Calculated properties

* bare monoclinic ZrO2 (-111) slab, band of the symmetric C-H stretch of CH3 bonded to N (one mode per cell) at the reacting site after the step SiMe3(NMe2) → SiMe3* + NMe2*, A_cell = 1.3 nm²: r2SCAN+rVV10 (remark: the product may have lower forms) average interatomic distance in the bonds that stretch 1.101 Å, longitudinal interatomic force constant (Cartesian IFC) of the bond 27.5 eV/Å²
* second intermediate in the aqueous cleavage of the Si-N bond of Si(NH2)(OH)2-NH2 (a cluster model of silicon nitride) by OH⁻ with N(CH3)4⁺, 3 further explicit waters, etchant at 1 mol/L, its parts already together, associative path; at this point: adduct: ωB97M-V/SMD//B3LYP-D4 Si-N WBO (bond to leaving group) 0.80, IAO charge on the central Si atom 1.79 e, IAO charge q(N) of the leaving atom -1.05 e